{"compound": "the reaction RhO(MeCp)* → RhO* + (MeCp)* on Rh(211)", "method": "RPBE//rev-vdW-DF2", "remark": "this method puts whole depositions too far uphill", "ΔE of reaction with adsorbates at infinite separation [eV]": -0.61}